DFT results

Within DFT-PBE, TiCoMoAl (F-43m) is found to have an atomic volume of 14.5 Å³/atom.
Within DFT-PBEsol, Cu2InGaO4 (C2/m) (+1% strain applied along the [001] axis) is found to have an E_strained − E_unstrained of 0.555 meV atom⁻¹ and a tension-positive uniaxial stress of 1.645 GPa.
Within DFT-PBEsol, Fe5CoPtCu (P4/mmm) is found to have a DOS within ~0.2 eV of EF of 0.880 states/eV per atom, a spin polarization near the Fermi level of -44.98 % and a highest spin moment of any atom of 2.574 μ_B.
LaBiAl2O6 (P4_2/mcm) was studied in DFT-PBEsol, where its energy relative to the ordered I-42m structure equals 2.732 meV atom⁻¹ and its harmonic mean of the directional hole effective masses equals 1.035 m_e.
Ge5Si (Imm2) (-3% strain applied along the [100] axis) was studied in DFT-PBEsol, where its E_strained − E_unstrained equals 8.775 meV atom⁻¹ and its tension-positive uniaxial stress equals -4.184 GPa.
Within DFT-PBE, BaTaO3 (Pm-3m) (+1.5% biaxial strain in the (111) plane) is found to have a DOS within ~0.2 eV of EF of 0.249 states/eV per atom, an E_strained − E_unstrained of 4.930 meV atom⁻¹ and an average of the two in-plane principal stresses (tension taken as positive) of 4.005 GPa.
Within PW91, HfNbN2 (P3m1) is found to have a DOS within ~0.2 eV of EF of 0.678 states/eV per atom and a ⟨vF⟩ of 2.806 10⁵ m/s.
Within DFT-PBEsol, rutile VO2 (P4_2/mnm) is found to have a DOS within ~0.2 eV of EF of 0.503 states/eV per atom, a spin polarization near the Fermi level of 82.17 % and a highest spin moment of any atom of 0.794 μ_B.